Calculated properties

| Crystal | Space group | Method | Formation energy [eV/atom] |
|---|---|---|---|
| LaSc2NO2 | P-3m1 | DFT-PBEsol | -2.7 |
| orthorhombic Tl₃ClBr₂ | Immm, #71 | DFT-PBEsol | -0.9 |